Q: What does DFT-PBEsol give for SnIn2Br4 (No. 12)?
A: The mean distance from the Br site to its first shell of neighbours is 3.167 Å.

Task: estimate the rVV10 result for C6H2Br4 (P21/c).
Answer: mean distance from the Br site to its first shell of neighbours 1.916 Å

Q: What does HSE06+D3 give for CBr3F3Si (No. 12)?
A: The mean distance from the Br site to its first shell of neighbours is 2.177 Å.

Task: estimate the r²SCAN+D3(BJ) result for scandium oxide bromide (ScOBr) (No. 12).
Answer: mean distance from the Br site to its first shell of neighbours 3.450 Å

Task: estimate the DFT-PBEsol result for AgBaBr6 (No. 12).
Answer: mean distance from the Br site to its first shell of neighbours 2.611 Å

Q: What does DFT-PBEsol give for RbAsBr4 (No. 5)?
A: The mean distance from the Br site to its first shell of neighbours is 2.505 Å.

Task: estimate the r²SCAN+D3(BJ) result for Pd4Te3SeBr8 (Cm).
Answer: mean distance from the Br site to its first shell of neighbours 2.786 Å

Q: What does r²SCAN+rVV10 give for C5Br8F4N2O (No. 15)?
A: The mean distance from the Br site to its first shell of neighbours is 1.963 Å.